Simulation summary

| compound | space group | case | method | result |
|---|---|---|---|---|
| tetragonal ThZnAsN | P4/nmm, no. 129 | temperature: 300, grain: 20 | DFT (r2SCAN) | largest principal value of the r2SCAN BTE lattice thermal conductivity tensor at room temperature 10.82 W/(m K); average lattice thermal conductivity κL at room temperature without isotope scattering (Boltzmann transport equation, r2SCAN) 8.03 W/(m K); 4ph scattering rate Γ_4ph normalised by the total rate for heat-carrying modes at room temperature (BTE with r2SCAN force constants) 8.0 %; cutoff MFP giving half of the total lattice thermal conductivity at room temperature by the BTE with the r2SCAN meta-GGA 21.7 nm; r2SCAN-BTE κl ∥ a at room temperature 10.82 W/(m K); b-axis κl at room temperature obtained by solving the BTE with the r²SCAN functional 10.82 W/(m K) |
| monazite-type bismuth phosphate | - | - | DFT (r2SCAN) | largest principal value of the r2SCAN BTE lattice thermal conductivity tensor at room temperature 1.79 W/(m K) |
| rhombohedral CuAlP2Se6 | R3, no. 146 | - | r2SCAN+rVV10 | largest principal value of the r2SCAN BTE lattice thermal conductivity tensor at room temperature 2.74 W/(m K) |
| TaBO4 | I41/amd | - | DFT (r2SCAN) | largest principal value of the r2SCAN BTE lattice thermal conductivity tensor at room temperature 51.99 W/(m K); r2SCAN gain in phonon thermal conductivity at room temperature with all elements monoisotopic 0.35 % |